When PtSi2O6 (P42/mnm) is calculated with r²SCAN+rVV10, the theoretical density is 7.33 g/cm³, the formation energy with respect to competing phases is 111 meV/atom and the cohesive energy per atom is 5.80 eV per atom.

We ran PBE on CsCl-type thorium monotelluride and found that its theoretical density is 10.44 g/cm³, its formation energy with respect to competing phases is -102 meV/atom, its cohesive energy per atom is 5.44 eV per atom and its D(E_F) is 0.49 per eV per atom. Experimentally, it has a density of 10.61 g/cm³ (CsCl type, X-ray density).

When LuFe₂HfO₆ (P2₁/m) is calculated with r²SCAN+U, the theoretical density is 8.83 g/cm³ and the formation energy with respect to competing phases is 62 meV/atom.

When KMn4PCl6 (F-43m) is calculated with r²SCAN+U, the theoretical density is 2.31 g/cm³.

We ran r²SCAN+rVV10 on K₂BaPtSe₅ (P2₁/m) and found that its theoretical density is 5.25 g/cm³, its formation energy with respect to competing phases is 57 meV/atom and its cohesive energy per atom is 3.76 eV per atom.

We ran r2SCAN on ErMgRuH₆ (F-43m) and found that its theoretical density is 6.28 g/cm³, its formation energy with respect to competing phases is 48 meV/atom and its D(E_F) is 0.28 per eV per atom.

When LiVF₄ (P2₁/c) is calculated with r²SCAN+U, the theoretical density is 3.41 g/cm³ and the formation energy with respect to competing phases is -8 meV/atom.

When K2Ta2WO9 (P4mm) is calculated with r2SCAN, the theoretical density is 6.93 g/cm³, the formation energy with respect to competing phases is 54 meV/atom, the cohesive energy per atom is 6.38 eV per atom and the D(E_F) is 0.02 per eV per atom.

We ran r2SCAN on NdRu₂P₂ (I4/mmm) and found that its theoretical density is 8.06 g/cm³, its formation energy with respect to competing phases is -51 meV/atom and its D(E_F) is 0.38 per eV per atom.

We ran r2SCAN on SrCaMg₂Si₂ (P4mm) and found that its theoretical density is 2.62 g/cm³, its formation energy with respect to competing phases is 21 meV/atom and its cohesive energy per atom is 3.25 eV per atom.

When hexagonal elpasolite Cs₂NaFeF₆ is calculated with PBE, the theoretical density is 4.17 g/cm³, the formation energy with respect to competing phases is -20 meV/atom and the cohesive energy per atom is 4.05 eV per atom.

When BaNiS₂ (P4/nmm) is calculated with r²SCAN+rVV10, the theoretical density is 4.93 g/cm³ and the cohesive energy per atom is 4.78 eV per atom. When it is measured, the density is 4.94 g/cm³ (tetragonal, single crystal, directly measured density).

When Li₃Co₂Ge₂ (R-3m) is calculated with r2SCAN, the theoretical density is 5.28 g/cm³, the formation energy with respect to competing phases is 26 meV/atom, the cohesive energy per atom is 3.37 eV per atom and the D(E_F) is 0.35 per eV per atom.

We ran r2SCAN on Ni₂Al₂Si (P-3m1) and found that its theoretical density is 5.13 g/cm³, its cohesive energy per atom is 4.83 eV per atom and its D(E_F) is 0.19 per eV per atom.

We ran r2SCAN on CuFeSeS (Pna2₁) and found that its theoretical density is 4.89 g/cm³, its formation energy with respect to competing phases is 20 meV/atom and its cohesive energy per atom is 3.95 eV per atom.

We ran rev-vdW-DF2 on K₅Ag₂Se₂Cl₃ (R-3m) and found that its theoretical density is 3.21 g/cm³ and its formation energy with respect to competing phases is 6 meV/atom.